DFT results

We ran DFT-HSE06 on Ac1 Lu1 Na2 Se4 [P2/m] and found that its theoretical band gap E_g is 2.92 eV.

When F6 Fe1 Fr1 [R3̄m] (at the lattice parameters of FrRuF₆) is calculated with DFT-r2SCAN (remark: doubtful: two programs disagree under PBEsol), the theoretical band gap E_g is 2.38 eV.

We ran HSE06+D3(BJ) on Mo2 S5 Se3 Ti2 [P3m1] (shear strain of +1.12% between the [112̄0] and [11̄00] directions) and found that its theoretical band gap E_g is 0.00 eV.

When Au1 Co2 La1 [R3m] is calculated with DFT-HSE06 (remark: doubtful: it relaxed to a cell whose proportions differ from the given one's by over 8%), the theoretical band gap E_g is 0.00 eV.

We ran DFT-PBEsol on C [Fd-3m] (-1.2% uniaxial strain along [111]) and found that its theoretical band gap E_g is 4.04 eV. Experimentally, C (diamond, Fd-3m) has a band gap of 5.47 eV (undoped).

We ran MS0 on Ag1 Cu1 Ga1 Ir1 [F4̄3m] and found that its theoretical band gap E_g is 0.00 eV.

We ran DFT-HSE06 on Nb2 Ta1 Zr1 [Fm3̄m] and found that its theoretical band gap E_g is 0.00 eV.

When Ga3 In1 O8 Zn2 [R3̄m] is calculated with evGW0@r2SCAN, the theoretical band gap E_g is 4.19 eV.

When Ga2 In1 N4 Sc1 [C2/m] is calculated with DFT-HSE06, the theoretical band gap E_g is 2.65 eV.

We ran DFT-PBEsol on As1 K1 Li2 [R3m] and found that its theoretical band gap E_g is 0.23 eV.

When Br2 Cl4 Pd1 Se2 [P1̄] is calculated with HISS+SOC, the theoretical band gap E_g is 3.06 eV.

When Cs1 I6 In1 Rb2 [R3] (at the lattice parameters of CsRb₂YI₆) is calculated with DFT-HSE06, the theoretical band gap E_g is 2.80 eV.